[PBEsol] SiC (P63/mmc), (10-10) surface, 12.4 Å film: average nearest-neighbour interatomic distance = 1.996 Å, slab thickness d between the centres of the outermost atoms = 11.28 Å, closest atom–atom distance = 1.953 Å
[PBE+D3(BJ)] Ta3NbS8 (Pmm2), Se substituting for S (site 1 of 4), 1 in 16: ΔE_sub = 0.5 eV
[SevenNet-0 (machine-learned potential)] rock salt ScN (Fm-3m), neutral vacant Sc site, 54-atom host supercell, Sc-rich regime: defect formation energy = 7.4 eV
[PBEsol] Mo, (110) film, about 9 Å thick, with Ta for the outermost Mo: work function = 4.9 eV
[r2SCAN+D3(BJ)] (110) zinc blende CdO surface, 10.7 Å thick (remark: doubtful: it includes the strain energy of another functional's geometry): γ_surf = 1.1 J/m² [experimental value: CdO (Fm-3m): mean surface energy 0.5 J/m² (rough surface enthalpy from heat of dissolution of powder, heat of solution calorimetry)]
[PBE+D3(BJ)] rhombohedral AlGa5As6 (R3), neutral Al-on-As antisite defect (site 4 of 4), 24-atom supercell, elemental reference states (remark: doubtful: it includes the strain energy of another functional's geometry): defect formation energy = 2.7 eV
[PBEsol] HfTiO4 (Pc), (010) surface, 14.8 Å film: average nearest-neighbour interatomic distance = 1.889 Å, slab thickness d between the centres of the outermost atoms = 14.26 Å, closest atom–atom distance = 1.768 Å
[PBE] orthorhombic WTi3C2 (Ima2), neutral Ti-on-W antisite defect, 24 atoms/cell: density of electronic states g(E) within roughly 0.4 eV on either side of the Fermi level = 0.660 states/eV per atom
[PBE0] monoclinic Al10CuLiO16 (P2/m), Zn substitutional on Al (site 4 of 5), 1 out of 10: calculated highest occupied to lowest unoccupied eigenvalue gap = 4.254 eV, net μ_spin per cell = 1 μ_B, largest single-site spin moment (m_max) = 0.742 μ_B
[PBEsol] (100) tetragonal W2Nb surface (I4/mmm), 4.8 Å thick: density of electronic states g(E) within roughly 0.2 eV on either side of the Fermi level = 1.564 states/eV per atom
[r²SCAN] cubic Bi3Ag4Li8Sb (P-43m) (remark: doubtful: the cell and its end members may not have kept one structure): alloy formation enthalpy from the F-43m parent compounds Li2AgBi and Li2AgSb = 1.257 meV per atom
[PBEsol] hexagonal ZnF2 (P6_222): electron effective mass m* = 0.60 m₀